Calculated properties

We ran r²SCAN on Ir2RhYB (space group P4/mmm) and found that its density of states at the Fermi energy is 0.58 per eV per atom. We ran r²SCAN on Bi2Ga2Zn (space group P4/mbm) and found that its CIELAB lightness is 94, its a* is 0.00, its CIE 1976 b* coordinate is 2 and its C* is 2.